First-principles data

When a loss peak (mostly the Si-O stretch of O bonded to Hf and Si; the higher in wavenumber of 2 such) in the infrared difference spectrum (after less before, reacting groups only, field normal to the surface, 20 cm-1 line width) of the step (O)2HfCl2* + H2O → (O)2HfCl(OH)* + HCl (earlier: HfCl4 binds at O-H and loses Cl as HCl, then the grafted group loses Cl as HCl to another O-H) on OH-terminated amorphous SiO$_{2}$ (4.1 OH nm⁻²) (1.5 nm² cell) is calculated with r2SCAN+rVV10 (remark: not checked against measurements; one small patch, and a learned potential made the glass; the product may have lower forms), the IR band strength lost per cell, taken as that of one line with the same peak amplitude is 170 km/mol.